Calculated properties

According to PBE+U, CdCoMnO4 in Pmmn, #59 has a largest spin moment on one atom of 3.250 μB. At the PBE level, Na2MnCl4 in Pbam, #55 (alternating spin-up and spin-down (010) planes) shows a largest spin moment on one atom of 4.357 μB and an energy relative to the ferromagnetic start of -1.31 meV per Mn atom. According to LDA, CdCoSe2 in Cm, #8 has a largest spin moment on one atom of 1.745 μB. According to PBE+U, K2LiCr3F12 in R-3m, #166 has a largest spin moment on one atom of 2.900 μB. At the r2SCAN level, SrYFe2O5 in I4/mmm, #139 shows a largest spin moment on one atom of 3.830 μB. According to PBE, LaFe2As2 in P3221 has a largest spin moment on one atom of 1.730 μB. According to r2SCAN, Cs2Co2Ga2O7 in C2/m, #12 has a largest spin moment on one atom of 2.880 μB. According to PBE+U, Bi2MnFeO6 in P21/c, #14 has a largest spin moment on one atom of 4.250 μB. According to LDA, Pb2CoZnSe4 in P4/mmm, #123 (remark: doubtful) has a largest spin moment on one atom of 1.362 μB. At the r2SCAN level, NaLi2VO4 in Pmn21, #31 shows a largest spin moment on one atom of 0.000 μB. At the PBEsol level, NiPtF6 in R-3, #148 shows a largest spin moment on one atom of 1.630 μB. At the PBE+U level, Ca3ScMnO6 in C2/c, #15 shows a largest spin moment on one atom of 3.760 μB. According to PBEsol, Mo6CoPt in Pm-3, #200 (remark: doubtful) has a largest spin moment on one atom of 1.019 μB. At the PBE+U level, P2V2O7 in P21/c, #14 shows a largest spin moment on one atom of 2.730 μB. At the PBE level, SrCaZrMnO6 in Pmmm, #47 shows a largest spin moment on one atom of 2.639 μB. At the RPBE level, HfNbV2O8 in C2/m (+2.4% biaxial strain in the (100) plane, other dimensions held) shows a largest spin moment on one atom of 1.504 μB.